Computed values

formula & case & theory & volume [Å³/atom] \\
\hline
half-Heusler ZrRuTe & +0.8% uniaxial strain along [111] & GGA-PBEsol & 20 \\